compound & symmetry & system & theory & result \\
\hline
Sn$_2$Zn$_2$Ag$_4$SOTe$_6$ & Cm, monoclinic & - & MACE-MPA-0 (machine-learned potential) & shear modulus (Hill average) 11.70 GPa; Young's modulus (Hill average) 31.91 GPa; Poisson's ratio (Hill average) 0.364; longitudinal speed of sound in a polycrystal 3.070 km/s; transverse speed of sound in a polycrystal 1.421 km/s; elastic Debye temperature 155.3 K \\
In$_2$CoSr$_2$O$_6$ & C2/m, monoclinic & - & PET-OMat-S (machine-learned potential) & lowest optical phonon at the zone centre (negative if imaginary) -85.28 cm⁻¹ \\
CrSrPO$_2$ & P4/mmm, tetragonal & pressure: 4 GPa & vdW-DF-cx & density of states within about 0.2 eV of the Fermi level 0.593 states/eV per atom \\
CoAg$_2$I$_4$ & P-42m, tetragonal & ↑↑ spin arrangement & sX-LDA & calculated band gap 3.07 eV \\